Calculations on CaBa₂Se₃ (P3̄m1, No. 164) with DFT-LDA yield a theoretical smallest direct gap of 1.998 eV.
Calculations on Si₂CN₄ (Aea2, No. 41) ((001) plane strained biaxially by +1%) with SCAN0 yield a theoretical smallest direct gap of 6.909 eV.
Calculations on InGaAlP3 (Pmm2) with HSE06 hybrid DFT yield a theoretical smallest direct gap of 2.226 eV.
Calculations on InNaAg₂Br₄ (P2/m, No. 10) with r2SCAN+SOC yield a theoretical smallest direct gap of 2.429 eV.